Simulation summary

Q: What does r2SCAN + one-dimensional multiphonon theory with HSE06 coupling give for Ti on Hf's site in HfO2 [Pca21] (net spin 2 μB at charge +2 and 1 μB at charge +1) (remark: the same atoms are lower as another defect; one charge would lose its carrier to a band; from an extrapolated curve; such values missed their lab check badly, and real capture can be far faster)?
A: The direct NMP hole capture cross section, 300 K, charge state +1 is 2.7e-22 cm².